When ordered Hf0.5Ti0.5N [P-6m2, no. 187] is calculated with SCAN, the E_form is -1.9 eV per atom.
We ran PBEsol on HfCrC [P3m1, no. 156] and found that its net magnetic moment μ is 0.2 μB/atom.
We ran PBE on AuGaSi [F-43m, no. 216] and found that its DOS near E_F (about ±0.2 eV) is 0.355 states/eV per atom, its average Fermi velocity is 10.18 10⁵ m/s, its elastic stiffness coefficient c11 is 81.44 GPa, its elastic stiffness coefficient c12 is 77.25 GPa and its elastic stiffness coefficient c44 is -16.49 GPa.
We ran PET-MAD-S 1.6 (machine-learned potential) on ordered In0.25Ga0.5Al0.25As [R3m, no. 160] (-2% [0001] uniaxial strain) and found that its strain energy per atom is 3.546 meV atom⁻¹ and its longitudinal stress in uniaxial tension (+) or compression (−) is -2.365 GPa.
When Mg2SiGeN4 [Pc] (+0.75% biaxial strain in the (010) plane) is calculated with r2SCAN, the calculated VBM–CBM gap is 4.0 eV.
When wurtzite InAs [P63mc] is calculated with PET-OMat-S (machine-learned potential), the lowest ω_opt(Γ) (< 0 if imaginary) is 40.60 cm-1.
We ran SevenNet-0 (machine-learned potential) on ScCu2InO4 [C2/m, no. 12] and found that its bulk modulus B is 128 GPa.
When tetragonal LiInO2 is calculated with LDA, the electron effective mass is 0.31 mₑ.
When CuScCr2Se6 [R3, no. 146] is calculated with PBEsol, the DOS near E_F (about ±0.2 eV) is 0.440 states/eV per atom, the spin polarisation near the Fermi level is 47.47 % and the maximum spin magnetic moment on a single atom is 2.445 Bohr magnetons.
When ordered Sn0.5Si1.5GeC [Pm, no. 6] ((010) plane strained biaxially by +1.6%) is calculated with GFN1-xTB (tight binding), the volume is 17 A^3/atom.
When gamma-MgH2 is calculated with TPSS, the calculated direct band gap is 4.237 eV.
When tetragonal WO3 [P4/ncc, no. 130] (+3% (100) biaxial strain, out-of-plane dimension fixed) is calculated with PBE (remark: doubtful), the direction-averaged hole mass m_h (harmonic mean) is 1.663 mₑ.
We ran GFN1-xTB (tight binding) on IrNi3Si8 [P4/mmm, no. 123] and found that its volume is 15 A^3/atom.
When alpha-Sr2CrO4 [I4/mmm, no. 139] is calculated with SCAN, the net magnetic moment μ is 0.3 μB/atom.
When In3Ga2AlN6 [P3m1, no. 156] (+0.5% [0001] uniaxial strain) is calculated with PBEsol (remark: doubtful: the gap is so narrow that the bands may be crossed or inverted), the calculated direct band gap is 0.053 eV.
When As3Sb [Pm, no. 6] (at a pressure of 2 GPa) is calculated with PBEsol (remark: without LO-TO splitting), the ω_max(Γ) is 209 cm-1.